First-principles data

At the harmonic transition-state theory on r2SCAN+rVV10//rev-vdW-DF2 level, the reaction CH3CH(CH3)NC(CH3)NC(CH2)CH3* → CH3CH(CH3)NC(CH3)NC(CH)CH3* + H* on Co/Si-terminated CoSi(100) (remark: the same calculation in rev-vdW-DF2 missed its lab check on barriers; the slab's lower magnetic state isn't used) shows a log₁₀ of the forward rate constant kf (s⁻¹) at 200 °C of 0.4, a log₁₀ of the forward rate constant kf (s⁻¹) at 300 °C of 2.8, a log₁₀ of the forward rate constant kf (s⁻¹) at 400 °C of 4.5 and a log10 kb (s⁻¹ per site, unit coverages) at 300 °C of 11.6. According to r²SCAN, gallium-doped tetragonal Hf0.5Zr0.5O2 (space group P42/nmc) with Ga on 12.5% of its cation sites and compensating vacancies on 3.12% of its O sites (-2% biaxial strain relative to the polar phase's (111) plane, lowest-energy orientation for this phase, one Hf14Zr14Ga4O62 SQS cell) (remark: the same calculation in r2SCAN+rVV10 missed its lab check; the tetragonal cell is distorted, and is tetragonal only on average; linear only in small fields) has a ⟨ε^S⟩, static relative permittivity of 25.5, an out-of-plane static permittivity at fixed strain, fourfold axis about 55° from the film normal of 25.5, a minimum principal value of the static relative permittivity tensor at fixed strain of 23.8, a median principal value of the static relative permittivity tensor, constant strain of 24.9 and a largest principal static relative permittivity ε^S of 28.0. At the HISS level, the O_3≡Ge• center near the Ge(001)/nitrided GeO2 interface (5.1 Å into the amorphous GeO2 from interface 1, total charge 0, reaction: Ge• + H2 → Ge-H + H) (remark: one path at one site in one model; the end was held apart, and is no minimum; not checked against measurements) shows a reaction energy ΔEr (EFS − EIS) of 0.82 eV. At the HSE06 on r2SCAN geometries level, the (112) APB in Al1 As1 (space group F-43m) (with a lateral rigid-body shift off the ideal structure, averaged over both inequivalent boundaries) (remark: not checked against measurements; the cell has little or no gap; the two boundaries charge each other, so it depends on their spacing) shows a fault energy per unit area of 1215 mJ/m². According to ωB97M-V//PBE0-D3(BJ), the gas-phase reaction GaCl(OiPr)2 → Ga(OiPr)2 + Cl (remark: not checked against measurements) has a BDE at 298 K of 423.4 kJ mol⁻¹, a G(products) − G(reactants) at 298 K and 1 bar of 385 kJ mol⁻¹, a G(products) − G(reactants) at 500 K and 1 bar of 358 kJ mol⁻¹ and a G(products) − G(reactants) at 700 K and 1 bar of 331 kJ mol⁻¹. At the r2SCAN+rVV10//PBE0-D3(BJ) level, the gas-phase reaction MoOBr2 → MoOBr + Br (remark: not checked against measurements) shows a ΔHr(T = 298 K) of 377.6 kJ mol⁻¹. At the LC-ωPBE-D3(BJ)/SMD//B3LYP-D4 level, nucleophilic attack by F⁻(aq) on the SiON model cluster Si(OSiH3)2(NH2)-NHSiH3 with rupture of the Si–N bond (plus 3 explicit H2O, etchant conc. 1 M, proceeding associatively) (remark: this method missed its lab check; ωB97M-V's Si-N barriers are far below those from measured etch rates) shows an effective activation Gibbs energy at 25 °C (maximum rise above the lowest preceding minimum, reactants included) of 89.3 kJ mol⁻¹ and a log10(k_Eyring/s⁻¹) per bond at 25 °C with 1 mol/L etchant of -2.9. According to transition-state theory on ωB97M-V//r2SCAN+rVV10, C6H6 adsorbed on amorphous SiO2 with 4.1 OH/nm² (1.45 nm² supercell, gas pressure 10 Pa) (remark: not checked against measurements; one patch of a glass that a learned potential made; the slab has a lower form) has a common logarithm of the fraction of sites occupied by the intact molecule at equilibrium at 250 °C, disregarding reactions of -5.0. According to optB86b-vdW, a stack of α-In2Se3-type In2S3 (fourfold side down), α-In2Se3-type In2S3 (fourfold side down) and α-In2Se3-type In2S3 (fourfold side up) (bottom to top) in AbBcA BcCaB CbAaC stacking (sites lettered from the bottom, anions in capitals) (remark: not checked against measurements) has a cell parameter a (kept at the isolated-layer value) of 3.882 Å. At the RPBE on rescaled rev-vdW-DF2 geometries level, substitutional In at a top-layer Al site of the Al-terminated θ-CuAl2(001) surface (remark: the same calculation in rev-vdW-DF2 missed its lab check on pure metals) shows a substitution energy of In for Al (In referenced to gas-phase InH3 minus 3/2 H2, Al to solid Al) of -1.83 eV and a solute segregation energy (zero at the corresponding site 4.7 Å deep, negative where this site is more stable) of -0.83 eV. According to B2GP-PLYP-D3(BJ)//ωB97X-D3(BJ), the gas-phase dissociative ionization e⁻ + Ge(allyl)2 → Ge(allyl) + allyl⁺ + 2 e⁻ (remark: not checked against measurements) has a thermochemical threshold at 0 K of 10.04 eV. According to binary-encounter-Bethe (BEB) theory on Hartree-Fock orbitals with an ωB97M-V threshold, gaseous As(OMe) (name: methoxoarsenic) (remark: not checked against measurements) has a peak total electron-impact ionisation cross-section of 7.99 Å² and an electron impact energy at maximum σ_ion of 72 eV. At the PBE0-D3(BJ) on r2SCAN+rVV10 geometries level, the reaction Si-O + HF → Si-F + H-O of one molecule with one Si-O bond in low-k organosilicate glass (SiCOH) with a 2:3 CH3:Si ratio (Si27C18O45H54 supercell) (attack at Si bearing 3 O and 1 C, leaving O attached to 2 Si with a bond angle of 134°, at one 1.64 Å bond selected for a low-energy product) (remark: barely checked against measurements; the glass is a bond-switching model; probably about 0.2 eV too low, to judge by coupled cluster on molecules) shows a transition-state energy relative to the gas-phase molecule and pristine glass of 0.89 eV and an activation energy Ea from the lowest-energy pre-reaction state at the bond of 1.21 eV. At the HSE06+rVV10 on r2SCAN+rVV10 geometries level, one Mo atom on free-standing pristine monolayer 1T-HfSe2 (remark: the same calculation in r2SCAN+rVV10 missed its lab check; may not be converged) shows a depth of the deepest binding site below the free-atom energy (positive if bound) of 2.75 eV and a transition-state energy relative to the isolated atom, for passage through the sheet of -0.62 eV. According to rev-vdW-DF2 + harmonic transition-state theory, outward diffusion of O at the Al/Sc-terminated Al3Sc(111) surface (the most weakly bound atom of an adsorbed layer of 4.6 O atoms/nm² (4 per cell), with the others left on the surface, from its most stable site up to 2.15 Å deep to that on the surface) (remark: not checked against measurements) has a log₁₀ k (T = 200 °C, k in s⁻¹) of 11.6, a log₁₀ k (T = 300 °C, k in s⁻¹) of 11.8 and a log₁₀ k (T = 400 °C, k in s⁻¹) of 12.0. According to r²SCAN, amorphous indium gallium zinc oxide (In:Ga:Zn = 1:3:2 in atomic ratio) with interstitial hydrogen (hydroxyl on Zn and Ga (O–metal distances 2.01 and 2.03 Å in that order), charge -1, closest O to H outside the hydroxyl at 1.89 Å) (remark: a learned potential made the glass; this method's wavenumbers just missed their lab check) has a harmonic ν(O-H) of 3367 1/cm, a length of the O–H bond of 0.984 Å and a net atomic charge of H from Bader analysis of 0.61 e. According to r²SCAN, the Σ97 (978)[11-2] symmetric tilt grain boundary in bcc Ta (remark: may depend on the cell's size) has a closest Ta-Ta contact distance of 2.55 Å. At the r2SCAN+rVV10 level, the reaction SiH2Cl2(g) → SiHCl2* + H* (dissociative adsorption) at the two atoms of one dimer (bare Si and bare Si) on 2×1-reconstructed Si(001), otherwise Br-terminated (cell cross-section 2.36 nm² parallel to the surface) shows a TS distance between the two Si atoms that become bonded of 2.88 Å, a R(H-Si) in the transition-state geometry, new bond of 1.62 Å, a TS bond length of the Si–H bond that is cleaved of 1.68 Å and a lower-bound estimate of the transition structure's imaginary frequency of 97 1/cm. At the RPBE ΔSCF on r2SCAN+rVV10 geometries level, a surface Rh atom (bonded to 9 Rh, and to Nb of the adsorbate; 0.1 Å above the adsorbate-free surface's top heavy atom) beside reacted NbCl5 (split into Cl4Nb (on Rh) and Cl (on Rh)) on bare Rh(111) (coverage 1.01 per nm²) (remark: its lab check passed, but had no case like this; other products may be lower) shows a Rh 3d5/2 binding energy (referenced to the Fermi level, calibrated to one measured line) of 307.30 eV and an EB(Rh 3d5/2) − EB(substrate Rh 3d5/2) of 0.08 eV. At the ωB97M-V//ωB97X-D3(BJ) level, the process C3H6(g) + e⁻ → CH3CHCH(g) + H⁺(g) + 2e⁻ (parent molecule: propene) shows a thermochemical threshold at 0 K of 18.19 eV. According to rev-vdW-DF2, CH3CHCH3 on (110)-oriented tetragonal MoSi2 with a mixed Mo/Si terminating layer has a net charge of the adsorbed species by Bader analysis of -0.62 e, a Δφ on adsorption at 1.25 nm² per adsorbate of -0.32 eV and an upper end of the adsorbate's harmonic vibrational spectrum of 2984 1/cm. According to r²SCAN, the Mo/TiN/Mo sandwich with bcc (110) leads and ~15 Å of melt-quenched TiN (mean of 3 small samples, listed from the bottom up, close-packed rows parallel) (remark: this method missed its lab check; a learned potential made the glass) has a rigid-separation work at the weakest cleavage plane of 4.54 J m⁻² and a relaxed work of separation at the weakest unrelaxed cut of 3.20 J m⁻². According to PBEsol (partly with r2SCAN force constants) + T-matrix and Boltzmann transport, phosphorus replacing aluminum in B3 AlSb (neutral, defect concentration 1 × 10²⁰ cm⁻³) (remark: the same calculation in r2SCAN missed its lab check; from a small supercell, whose images affect the defect strongly) has a κ_lat(200 K) of 20.0 W/m-K, a κ_lat(400 K) of 12.1 W/m-K and a κ_lat(600 K) of 8.67 W/m-K. According to r²SCAN, a freestanding 0.47 nm thick membrane with (100) surface orientation, made of Mo (space group Im-3m) (3-layer slab) (remark: magnetic here, unlike the bulk, perhaps spuriously) has a g(EF), electronic density of states per atom at the Fermi level of 0.788 states/(eV atom).